A neutral As vacancy (site 1 of 3) in In4Al2P3As3 (Pmm2) (24-atom cell, from the pure elements) was studied in r2SCAN+D3(BJ), where its formation energy equals 3.56 eV. The neutral oxygen vacancy (V_{O}) (next to 2 Ga) in GaBiO₃ (P2₁/c, #14) (40-atom cell, μi = μi(pure element)) was studied in GGA-PBEsol, where its formation energy equals 4.08 eV. Within HSE, the neutral sulfur vacancy (V_{S}) (site 2 of 2) in BiY₆As₂S₃ (P1̄, #2) (36-atom cell, μi = μi(pure element)) (remark: doubtful: it includes the strain energy of another functional's geometry) is found to have a formation energy of 4.52 eV. The neutral arsenic vacancy (V_{As}) (site 3 of 3) in Ga₃As₂Sb (P4̄m2, #115) (24-atom cell, μi = μi(pure element)) was studied in HSE (remark: doubtful: it includes the strain energy of another functional's geometry), where its formation energy equals 3.38 eV. Within HSE, a neutral Rh vacancy (site 2 of 4) in Ti2IrRh9 (P4/mmm) (48-atom cell, from the pure elements) (remark: doubtful: it includes the strain energy of another functional's geometry) is found to have a formation energy of 3.33 eV. Neutral sodium on the gallium site (Na_{Ga}) in GaNa₃I₄ (I4/mmm, #139) (32-atom cell, μi = μi(pure element)) was studied in GGA-PBEsol, where its formation energy equals -1.95 eV. Within HSE, the neutral gold vacancy (V_{Au}) (8-fold site) in Au₃PtSc₄ (Pmmm, #47) (32-atom cell, μi = μi(pure element)) (remark: doubtful: it includes the strain energy of another functional's geometry) is found to have a formation energy of 1.86 eV. Within r²SCAN, the neutral nitrogen vacancy (V_{N}) (site 2 of 4) in NbHf₄CN₄ (R3m, #160) (30-atom cell, μi = μi(pure element)) (remark: doubtful) is found to have a formation energy of 2.42 eV. The neutral barium vacancy (V_{Ba}) (14-fold site) in InPt₂Ba₅ (Fmmm, #69) (32-atom cell, μi = μi(pure element)) was studied in PET-MAD-S 1.6 (machine-learned potential), where its formation energy equals 1.00 eV. A neutral P vacancy (site 3 of 4) in In7P4Sb3 (P1) (28-atom cell, from the pure elements) was studied in HSE (remark: doubtful: it includes the strain energy of another functional's geometry), where its formation energy equals 2.58 eV. Within PET-OMat-S (machine-learned potential), the neutral indium vacancy (V_{In}) in Al₅InPAs₅ (P3m1, #156) (48-atom cell, μi = μi(pure element)) is found to have a formation energy of 2.47 eV. Within HSE, neutral scandium on the copper site (Sc_{Cu}) in Cu₂Rh₄Sc₂B (I4/mmm, #139) (36-atom cell, μi = μi(pure element)) (remark: doubtful: it includes the strain energy of another functional's geometry) is found to have a formation energy of -0.42 eV. The neutral aluminum vacancy (V_{Al}) (next to 2 As and 2 Sb) in Al₂Ga₂AsSb₃ (P1, #1) (32-atom cell, μi = μi(pure element)) was studied in DFT-LDA (remark: doubtful: it includes the strain energy of another functional's geometry), where its formation energy equals 2.97 eV. A neutral Bi interstitial in CoCuSnBi (P3m1) (36-atom cell, from the pure elements) was studied in DFT-LDA (remark: doubtful: it includes the strain energy of another functional's geometry), where its formation energy equals 1.53 eV. Within GGA-PBEsol, the neutral sulfur vacancy (V_{S}) (site 6 of 6) in HgCd₄MgS₆ (Cm, #8) (36-atom cell, μi = μi(pure element)) is found to have a formation energy of 2.72 eV. Within HSE, a neutral Ge interstitial in Ge3Si2 (Imm2) (30-atom cell, Ge-rich) (remark: doubtful: it includes the strain energy of another functional's geometry) is found to have a formation energy of 4.66 eV.